r2SCAN+rVV10 predicts that a surface Si atom (bonded to 3 Si, and to Si of the adsorbate; 0.1 Å above the adsorbate-free surface's top heavy atom) beside the adsorbed product of the step Si-H* + SiMe3(NMe2) → Si-SiMe3* + HNMe2 on Si(111), with one H on each top Si atom (coverage 0.87 per nm²) (remark: the product may have lower forms) has a r(Si-Si) of 2.36 Å and a length of the Si–Si bond to the adsorbate of 2.39 Å.
r2SCAN+rVV10 gives a surface Si atom (bonded to Si and 2 Ge, and to Hf of the adsorbate; 0.1 Å above the adsorbate-free surface's top heavy atom) beside the adsorbed product of the step Si-H* + Hf(NMe2)4 → Si-Hf(NMe2)3* + HNMe2 on Si0.5Ge0.5(100)-(2×1), with one H on each dimer atom (coverage 0.82 per nm²) (remark: one random arrangement of the alloy; the product may have lower forms) a r(Si-Si) of 2.38 Å, a shortest Si–Ge bond length of 2.42 Å, a longest Si–Ge bond length of 2.47 Å and a Si–Hf(ads) bond length of 2.76 Å.
r2SCAN+rVV10 predicts that a surface Si atom (bonded to Si and 4 Ti, and to Hf of the adsorbate; 0.2 Å below the adsorbate-free surface's top heavy atom; one of 2 alike) beside intact adsorbed HfCl4 on bare C54-phase TiSi2(001) (surface coverage 0.64 nm⁻²) (remark: the thin slab distorts; the surface is metastable, as it has a lower form; partly dissociated, with a bond stretched by over 18%) has a r(Si-Si) of 2.40 Å, a shortest Si–Ti bond length of 2.49 Å, a longest Si–Ti bond length of 2.81 Å and a Si–Hf(ads) bond length of 2.61 Å.